DFT results

[HSE06 hybrid DFT] diamond cubic Si [Fd-3m], Bi on Si's site next to Te on Si's site, charge 0, spin 1/2, about C3v symmetry, nucleus: Si with 4 Si at 2.35 to 2.36 Å, 5.72 Å from the atom with the most spin, mean of 6 alike (remark: probably depends on the cell's size): Voronoi spin population of the atom = 0.006 electrons, s-orbital spin population in the atom's PAW sphere = 0.002 electrons, spin-up minus spin-down p occupation in the atom's PAW sphere = 0.001 electrons
[r²SCAN on HSE06 geometries] monoclinic HfO2 [P21/c], Ba on Hf's site next to interstitial H, charge 0, spin 1/2, about C1 symmetry, nucleus: Hf with 8 O at 2.04 to 2.88 Å, 2.15 Å from the atom with the most spin (remark: this charge is never the stable one): Voronoi spin population of the atom = -0.007 electrons